[r²SCAN+rVV10] P42/nmc ZrO2(001) on Fddd RuAl2(101): work of separation = 1.46 J/m², shortest distance across = 1.82 Å, interface dipole = -0.510 eV
[r²SCAN+rVV10] Fm-3m Cs2PtCl6(111) on P-3m1 HfS2(0001): work of separation = 0.256 J/m², shortest distance across = 3.69 Å, interface dipole = -0.153 eV
[r²SCAN+rVV10] BaSi2O5(100) (Pnma) grown on BaO(100) (Fm-3m): work of separation = 0.548 J/m², shortest distance across = 2.57 Å, interface dipole = -0.183 eV
[r²SCAN with HSE06 band edges] Er on SiGe(110) (remark: this method failed a lab check: a barrier's change between two contacts on one III–V crystal; this method failed a lab check: a barrier's change between two nitrides or other such compounds on Si or Ge; 4f levels left out): electron barrier = 0.529 eV, hole barrier = 0.505 eV
[r²SCAN+rVV10] HfSiS(001) (P4/nmm) grown on Sn(100) (I41/amd): work of separation = 0.460 J/m², shortest distance across = 2.95 Å, contact potential = 0.613 eV
[r²SCAN+rVV10 with HSE06 band edges] monolayer WS2 contacted by Ru(10-10) (remark: this method failed a lab check: a barrier's change between two contacts, against spectra): electron barrier = 0.901 eV, hole barrier = 1.17 eV
[r²SCAN+rVV10 with HSE06 band edges] TaRu(110) (P4/mmm)/BaTe2(100) (I4/mcm) stack, fit 2 (remark: this method failed a lab check: a barrier's change between two metals on one substrate): electron barrier = 0.762 eV, hole barrier = 0.318 eV
[DFT-r2SCAN] ZnIn2SnO6 [R3]: shear modulus = 62 GPa, Young's modulus = 166 GPa
[r²SCAN+rVV10] P42/mmc PtS(110) on Pmn21 Cu2CdGeS4(010), fit 2: work of separation = 0.556 J/m², shortest distance across = 2.20 Å, interface dipole = 1.01 eV
[r²SCAN+rVV10] TaAs2(20-1) (C2/m) grown on SiC2N4(100) (Pn-3m): shortest distance across = 2.08 Å, interface dipole = -1.03 eV
[r²SCAN+rVV10] Y2C(10-14) (R-3m) grown on AlInN2(110) (Pmc21) [wurtzite (10-10)] (remark: this method failed a lab check: work of separation): work of separation = 2.10 J/m²
[r²SCAN+rVV10] YB2(11-20) (P6/mmm) grown on GaN(110) (F-43m): shortest distance across = 1.59 Å, interface dipole = -1.13 eV
[r²SCAN+rVV10] MoS2(0001) (P63/mmc) grown on InSb(111)A (F-43m): work of separation = 0.354 J/m², shortest distance across = 3.32 Å, interface dipole = 0.426 eV
[r²SCAN with HSE06 band edges] Ni on GaSb(001) (remark: this method failed a lab check: a barrier's change between two contacts on one III–V crystal; this method failed a lab check: a barrier's change between two nitrides or other such compounds on Si or Ge): electron barrier = 0.377 eV, hole barrier = 0.161 eV
[DFT-r2SCAN] intermetallic Zr4Ag [I4/mmm, tetragonal]: shear modulus = 41 GPa, Young's modulus = 108 GPa
[r²SCAN+rVV10 with HSE06 band edges] monolayer GeSe contacted by Pt(100) (remark: the sheet didn't stay whole; this method failed a lab check: a barrier's change between two contacts, against spectra): electron barrier = 0.822 eV, hole barrier = 1.05 eV
[r²SCAN+rVV10] GaP(110) (F-43m) grown on ZnSiAs2(110) (I-42d): work of separation = 1.93 J/m², shortest distance across = 2.28 Å, interface dipole = 0.0281 eV
[r²SCAN+rVV10 with HSE06 band edges] SiO2(100) (P41212) on top of LiF(100) (Fm-3m): valence offset (film less substrate) = 1.65 eV, conduction offset (film less substrate) = -2.65 eV
[r²SCAN+rVV10] LaS(100) (Fm-3m) grown on VN(100) (Fm-3m): work of separation = 1.51 J/m², shortest distance across = 2.54 Å, contact potential = -1.73 eV
[r²SCAN+rVV10] Tl(0001)/SrMoO4(001) (scheelite structure) (remark: this method failed a lab check: a work of adhesion's change between two substrates): work of separation = 0.370 J/m², work of adhesion (at most twice the metal's surface energy) = 0.373 J/m², contact angle = 102 degrees
[DFT-r2SCAN] ZnGaAlO4 (zinc gallium aluminum oxide) [Imma, orthorhombic]: bulk modulus = 204 GPa
[r²SCAN+rVV10] Li(100) (Im-3m) grown on ZrC(100) (Fm-3m): work of separation = 1.61 J/m², shortest distance across = 2.06 Å, contact potential = -1.08 eV
[r²SCAN+rVV10 with HSE06 band edges] ZnSe(110) (F-43m) on top of SrS(100) (Fm-3m): valence offset (film less substrate) = -0.144 eV, conduction offset (film less substrate) = -1.22 eV
[r²SCAN+D4] α-germanium telluride [R3m, rhombohedral]: density = 5.94 g/cm³; vs expt.: density = 6.19 g/cm³ (298 K)